DFT results

La5Ag2In (I4/mcm) by DFT (PBEsol) => DOS within ~0.4 eV of EF 1.332 states/eV per atom
VMo4Si10 (I4/mmm) by r2SCAN meta-GGA => formation energy per atom -0.45 eV atom⁻¹
MgTi2Pt2CuZn2 (P-4m2), neutral Zn-on-Ti antisite, 32-atom cell by r2SCAN meta-GGA => average displacement of first-nearest-neighbor atoms away from the defect site -0.010 Å, largest atomic shift in the host crystal 0.216 Å
ZrCu7Al5 (Cm), neutral zirconium-on-aluminum antisite (next to 5 Al, 8 Cu and 1 Zr), 26 atoms per supercell, pure elements as reference by DFT-LDA (remark: doubtful: it includes the strain energy of another functional's geometry) => E_f 0.55 eV
Mg2NiGa8 (Cmmm), aluminum substitutional on gallium (site 2 of 3), substitution level 1/24 by r2SCAN+SOC (remark: doubtful: it includes the strain energy of another functional's geometry) => substitutional energy 0.02 eV
ZrNi2Si (P63/mmc) by r2SCAN+rVV10 => volume per atom 13.6 Å³ per atom
La6As2SeS3 (C2/m), neutral La vacancy (next to 2 As, 3 S and 1 Se), 36-atom cell, from the pure elements by r2SCAN+SOC (remark: doubtful: it includes the strain energy of another functional's geometry) => E_f 3.15 eV
Zn5S2SeTe2 (Cm), (010)-oriented surface, film 6.0 angstroms in thickness by HSE06 hybrid DFT => conduction band minimum below the vacuum level 3.25 eV
ordered Si0.5Ge0.3Sn0.2 (Cm), neutral vacant silicon site (site 1 of 5), 30 atoms per supercell, pure elements as reference by r2SCAN meta-GGA => E_f 2.61 eV
Sc2BiSbTe6 (P1), bromine substitutional on tellurium (site 4 of 6), substitution level 1/18 by r2SCAN+D3(BJ) => lattice constant a 4.196 Å, b-axis length 4.204 Å, length of lattice vector c 21.05 Å, average bond length at the dopant site (3 nearest neighbors) 2.813 Å, relative variation of the volume per atom -0.681 %
ZrW2O8 (P-3m1) by PET-OMat-S+D3(BJ) (machine-learned potential) (remark: doubtful: the cell is unstable against strain in DFT) => elastic constant C44 7.96 GPa, ν (Hill average) 0.407
MnTi3C2As2 (P3m1), neutral Mn-on-As antisite (next to 6 Ti), 32-atom cell by DFT (PBEsol) => DOS within ~0.4 eV of EF 0.546 states/eV per atom, spin polarisation near the Fermi level -0.15 %, net spin magnetic moment per cell 9.558 Bohr magnetons, largest local magnetic moment (spin contribution) 3.344 Bohr magnetons